Simulation summary

Au1 Pt2 Zn6 (0 0 1) surface (C2/m), 15.7 Å film by r2SCAN+SOC -> DOS near EF (about ±0.2 eV) 0.224 states/eV per atom
Cl6 K2 Nb1 (10-10) surface (P-3m1), 11.9 Å film by r2SCAN+SOC -> DOS near EF (about ±0.2 eV) 1.133 states/eV per atom
MgZr5Zn4 (P4/mmm), (101) surface, 13.0 Å film by DFT-LDA -> DOS near EF (about ±0.2 eV) 0.861 states/eV per atom
Ba1 In6 Pt4 (0 0 1) surface (I-42m), 5.0 Å film by DFT (PBEsol) -> DOS near EF (about ±0.2 eV) 0.675 states/eV per atom
Fe3Co4, (001) film, about 10 Å thick ({100} on the underlying cubic axes), with Mn for the outermost Co by DFT-LDA -> DOS near EF (about ±0.2 eV) 0.844 states/eV per atom, spin polarisation in the vicinity of the Fermi level -28.40 %, maximum atom-resolved spin moment 3.529 μB
Ca2 Sr1 Zn3 (1 0 1) surface (P4/mmm), 10.5 Å film by mTASK -> DOS near EF (about ±0.2 eV) 0.463 states/eV per atom
Al3 Co1 Ni1 Rh1 (11-20) surface (P3m1), 8.2 Å film by DFT-LDA -> DOS near EF (about ±0.2 eV) 0.436 states/eV per atom, maximum atom-resolved spin moment 0.000 μB
Mg4La2IrRh (Amm2) by r2SCAN meta-GGA -> DOS near EF (about ±0.2 eV) 0.655 states/eV per atom